Simulation summary

SevenNet-0 (machine-learned potential) gives Ta2NbPt [Fm-3m] an incompressibility of 214 GPa.
PBEsol gives rhombohedral Sc2OS [R-3m] an incompressibility of 139 GPa.
PBEsol predicts that rhombohedral SnGe3S2Se2 [R3m] has an incompressibility of 49 GPa.
PET-MAD-S 1.6 (machine-learned potential) gives monoclinic GaAl2N2As [Cm] an incompressibility of 142 GPa.
GFN1-xTB (tight binding) predicts that trigonal InGa4AlP6 [P3m1] has an incompressibility of 71 GPa.
PBEsol predicts that tetragonal TaIrAuNi [I-4m2] has an incompressibility of 269 GPa.
HSE12s predicts that Ni2CuIn3 [P-3m1] has an incompressibility of 116 GPa.
PBEsol predicts that BaMgGeSe4 [P4/nbm] has an incompressibility of 25 GPa.
vdW-DF2 gives tetragonal Mg2SeTe [P4/mmm] an incompressibility of 44 GPa.
LDA predicts that rhombohedral Y2ZnGeO6 [R3] has an incompressibility of 140 GPa.
MACE-MPA-0 (machine-learned potential) predicts that cubic MgScAuCu [F-43m] has an incompressibility of 73 GPa.
PBEsol gives BaPd5 [P6/mmm] an incompressibility of 123 GPa.
PET-OMat-S (machine-learned potential) predicts that tetragonal SrPt2B2C [I4/mmm] has an incompressibility of 178 GPa.
PBEsol predicts that orthorhombic RuIrO4 [Cmmm] has an incompressibility of 293 GPa.
PBEsol gives tetragonal V3Cu2 [I4/mmm] an incompressibility of 191 GPa.
PBEsol predicts that cubic AlIn3N4 [P-43m] has an incompressibility of 150 GPa.